Computed values

When O interstitial in amorphous In-Zn-O (In:Zn = 5:1) (at a site where it rests at charge 0 as a peroxide ion, with O bonded to In at 2.24 Å, In at 2.26 Å, In at 2.48 Å, and O bonded to Zn at 1.99 Å, In at 2.16 Å, In at 2.47 Å, Fermi level at the conduction band minimum, against ½O2) is calculated with DD-PBE0 (remark: a learned potential made the glass; not checked against measurements, and a related check on crystals missed; a single hole may be bound too weakly; one site in one model; a lower form of another sort isn't counted), the defect formation energy, q = -1 is 0.38 eV.